Computed values

At the PET-MAD-S 1.6 (machine-learned potential) level, a neutral Pt-site vacancy (V_Pt) (10-fold site) in tetragonal Pt5InBi [No. 123] (28-atom supercell, elemental reference states) shows an energy of formation of 0.7 eV.
According to r2SCAN, a neutral H-site vacancy (V_H) in monoclinic CsAsH [No. 12] (54-atom supercell, elemental reference states) has an energy of formation of 0.5 eV.
At the HSE06 level, a neutral Cu-site vacancy (V_Cu) (next to 5 Al, 6 Cu and 1 Ga) in triclinic Cu7GaAl4 [No. 2] (24-atom supercell, elemental reference states) (remark: doubtful: it includes the strain energy of another functional's geometry) shows an energy of formation of 0.9 eV.
According to r2SCAN+D3(BJ), the neutral B interstitial (B_i) in orthorhombic Ca3Zn [No. 63] (24-atom host supercell, Ca-rich regime) (remark: doubtful) has an energy of formation of 0.9 eV.
According to PET-OMat-S (machine-learned potential), a neutral Sb-on-As antisite (site 1 of 2) in Al5PAs2Sb2 [R3m] (70-atom cell, from the pure elements) has an energy of formation of 0.7 eV.
At the SevenNet-0 (machine-learned potential) level, a neutral Al-on-Ag antisite (5-fold site) in Sr2AuAg3Al4 [P-4m2] (30-atom cell, from the pure elements) shows an energy of formation of -0.1 eV.
According to SevenNet-l3i5 (machine-learned potential), a neutral F-site vacancy (V_F) in rhombohedral KOsF6 [No. 148] (24-atom supercell, elemental reference states) has an energy of formation of 3.6 eV.
At the HSE06 level, a neutral Ag-on-Pt antisite (Ag_Pt) in trigonal PtPd2Ag3 [No. 164] (36-atom supercell, elemental reference states) (remark: doubtful: it includes the strain energy of another functional's geometry) shows an energy of formation of -0.3 eV.
According to PBEsol, a neutral Cu vacancy in Cu2MnGaSe4 [I-42m] (32-atom cell, from the pure elements) has an energy of formation of 0.8 eV.
At the r2SCAN+D3(BJ)-ATM level, a neutral Sc-site vacancy (V_Sc) (next to 12 Al, 1 La and 3 Sc) in trigonal LaSc3Al8 [No. 156] (36-atom supercell, elemental reference states) shows an energy of formation of 2.9 eV.
At the r2SCAN level, a neutral Ca-site vacancy (V_Ca) in tetragonal CaLa2Zn3 [No. 123] (24-atom supercell, elemental reference states) shows an energy of formation of 2.1 eV.
According to HSE06, a neutral Ga-site vacancy (V_Ga) (site 5 of 6) in orthorhombic InGa6P2As5 [No. 44] (28-atom supercell, elemental reference states) (remark: doubtful: it includes the strain energy of another functional's geometry) has an energy of formation of 4.7 eV.